When La7Ru4C9 (C2/m) is calculated with r2SCAN, the mean Bader basin volume (La) is 22.1 Å³, the mean Bader basin volume (Ru) is 21.8 Å³ and the mean Bader basin volume (C) is 13.5 Å³.
When Cu$_5$GaGe (Cmcm) is calculated with r2SCAN, the mean Bader basin volume (Cu) is 12.4 Å³, the mean Bader basin volume (Ga) is 13.6 Å³ and the mean Bader basin volume (Ge) is 16.2 Å³.